Calculated properties

HSE06 (relaxed in HSE06) predicts that an interstitial H2O (molecular or as 2 OH) in low-density amorphous InGaZnO<sub>4</sub> (ρ = 5.24 g/cm³) (at a site beside a void where it rests at charge 0 as two hydroxyls, with O bonded to Ga at 1.97 Å, Zn at 2.06 Å, In at 2.42 Å, and O bonded to Ga at 1.96 Å, Ga at 1.98 Å) (remark: a learned potential made the glass; not checked against measurements, and a related check on crystals missed; one site in one model) has a reaction energy for dissociation of the molecule into two hydroxyls of -0.28 eV.

HSE06-D3(BJ)//r2SCAN+rVV10 gives the etch step (*O)SiF3 + COF2(g) → *OCOF + SiF4(g) (COF2 breaking the last Si-O back bond; once the site has reacted with 2 HF) on α-cristobalite SiO<sub>2</sub>(101) surface with 4.9 single silanols/nm² (1.63 nm² cell) (remark: not checked against measurements) an E<sub>ads</sub> of the reactant (negative if bound) of -0.32 eV, an overall reaction energy (isolated reactants to isolated products) of -0.22 eV, an energy of the separated products relative to the separated reactants for the best site found of -0.32 eV, a ΔE<sub>rxn</sub> from isolated reactants to adsorbed products (before desorption) of -0.42 eV and an E<sub>des</sub> of the gaseous product of 0.20 eV.